First-principles data

| crystal | case | theory | remark | initial-state O 1s core-level binding energy shift relative to the O average in the defect-free film [eV] | initial-state chemical shift of the O 1s XPS binding energy from the same atom's defect-free value [eV] |
|---|---|---|---|---|---|
| amorphous ternary oxide containing gallium and zinc in a mole ratio of 1 to 5 | O atom (bonded to 4 Zn; 3.15 Å from the defect) at an O vacancy (charge 0; the missing O was bonded to 1 Ga and 2 Zn; nearest metals Ga at 1.5 Å, Zn at 1.5 Å, Zn at 2.2 Å, Zn at 3.2 Å and Zn at 3.6 Å) | r2SCAN | not checked against measurements; a learned potential made the glass; with the core hole its sign may differ | -0.22 | 0.02 |